Calculated properties

formula; space group; method; modulus of rigidity [GPa]; modulus of elasticity [GPa]
TiTa6W5; Immm, no. 71; r2SCAN+rVV10; 88; 236
Ti6Si2B; P-62m, no. 189; r²SCAN; 112; 272
anosovite-type Ta3N5; -; r²SCAN; 109; 286
CuBe2InS4; I-42m; r²SCAN; 42; 109
Ba3Sn2S7; P21/c; r2SCAN+rVV10; 16; 41
Nb3Bi; Pm-3n, no. 223; r²SCAN; 70; 184
Sr2Ag2Al; Fdd2, no. 43; r²SCAN; 16; 43
PtB; R-3m, no. 166; GGA-PBEsol; 66; 181
AgPTe; Pnma, no. 62; r²SCAN; 15; 41
Cu7Zn4Ge; P-1; r2SCAN+rVV10; 36; 99
Pb2IrO6; Pbcn, no. 60; r²SCAN; 41; 107
Sc2Zr2N3; C2/m, no. 12; r²SCAN; 115; 284
BaPtBi; P-6m2, no. 187; r2SCAN+rVV10; 20; 54
K4ZnP2; R-3m, no. 166; r²SCAN; 9; 23
Sr8V6O19; Pmmm; r²SCAN; 89; 224
ZnGa8V7O24; P-3m1; r2SCAN+U; 76; 204
TlAgS; Pnma; r2SCAN+rVV10; 15; 40
LaRhS3; Pnma; r2SCAN+rVV10; 49; 127
ZrSnO4; P2/c, no. 13; r²SCAN; 79; 208
CuCrO2; P63/mmc; r2SCAN+U; 57; 155
Ho2PSe; Pmmn, no. 59; r²SCAN; 59; 146
Y16Ru15SbO48; P-1, no. 2; r²SCAN; 67; 181
InMo6S8; R-3, no. 148; r²SCAN; 20; 55
Ag3TeSe4; Cmmm, no. 65; r2SCAN+rVV10; 22; 60
Fe3Pd4; I4/mmm; r²SCAN; 46; 125
ScHf3N4; Pm-3m, no. 221; r2SCAN+rVV10; 189; 460
HoY3Fe4Ge8O28; P1, no. 1; r2SCAN+U; 38; 103
LaPr3Co8As8; P4/mmm, no. 123; r²SCAN; 64; 160
Bi3AsTe6; Cm; r2SCAN+D4; 16; 41
Pd5Au7; C2/m; r²SCAN; 39; 108
Sr2NiO3F; I4mm, no. 107; r²SCAN; 60; 153
Ca2Au6Sb; P-3m1, no. 164; r²SCAN; 15; 43